According to ωB97M-V//ωB97X-D3(BJ), the gas-phase dissociation SiF4(NHMe2) → SiF4 + HNMe2 (remark: not checked against measurements) has an energy required to break the bond at T = 0 K of 0.55 eV.
According to B2GP-PLYP-D3(BJ)//ωB97X-D3(BJ), the gas-phase dissociative electron attachment e⁻ + TeCl(OiPr) → Te(OiPr) + Cl⁻ (remark: not checked against measurements) has a thermochemical threshold at 0 K of -0.84 eV.
At the rev-vdW-DF2 level, the reaction AlClF2* → AlF2* + Cl* on Al/Ni-terminated NiAl(110) (remark: the saddle has no imaginary mode on a rigid slab) shows an Al-Cl bond length in the transition state (breaking bond) of 3.13 Å, a q_ads(TS), net Bader charge of -0.49 e and a change in forward activation energy on including zero-point energy of -0.02 eV.
At the r2SCAN with HSE06 band edges level, Sb_{Al} in rhombohedral AlF3 (with the pure elements as reservoirs) (remark: not checked against measurements) shows a formation energy for EF in the middle of the band gap of 7.78 eV and a thermodynamically stable charge state at EF = E_VBM + Eg/2 of 0.00 e.
At the r2SCAN+rVV10//rev-vdW-DF2 level, the surface reaction CH2CH_ads → CH2C_ads + H_ads on CoAl(110), Al/Co termination (remark: not checked against measurements; the slab's lower magnetic state isn't used) shows an energy change of the surface reaction, each species adsorbed on its own of -0.62 eV.
According to HSE06 on r2SCAN geometries, an O atom (bonded to 3 In and 1 Zn; 2.98 Å from the defect) at an O vacancy holding two H (charge +2; as one H on metal and a hydroxyl; the missing O was bonded to 1 In, 1 Ga and 2 Zn; nearest metals In at 1.8 Å, Zn at 2.0 Å, Zn at 2.2 Å, Ga at 2.4 Å and Zn at 3.6 Å) in a-InGaZnO (In:Ga:Zn = 2:1:1) (remark: such values missed their lab check; a learned potential made the glass) has an oxygen-17 quadrupolar coupling C_Q of -2.28 MHz.
According to HSE06 on r2SCAN geometries, 4H-SiC (P63mc) with As on 6.25% of the Si sites (3.0×10²¹ cm⁻³) (periodic array of neutral dopants, site beside 4 C (quasi-cubic), at the undoped r2SCAN lattice, site symmetry 3m, no spin-orbit coupling) (remark: not checked against measurements; another form is close in energy, and other methods may prefer it) has a conduction band edge shift ΔEc on doping (lowest split level) of -0.219 eV, an unfolded spectral weight of the lowest component of the split conduction band minimum of 80 %, a doping-induced energy shift of the second level from the bottom of the split CB edge manifold of 0.007 eV and a spectral weight carried by the second-lowest level arising from the conduction-band-edge splitting of 15 %.
According to RPBE//r2SCAN+rVV10, the reaction Al* + 3 F* + 2 CO(g) → Al vacancy + AlF3(CO)2(g) at a top Al atom (originally bonded to 3 F and 3 O) on fluorinated α-Al2O3(0001), with 10.2 F per nm² (in a rebuilt form of the surface, 1.37 nm² cell) (remark: not checked against measurements; the starting site has a lower form; the surface has many rebuilt forms, and lower ones may exist) has an energy of the overall reaction per atom removed of 2.13 eV.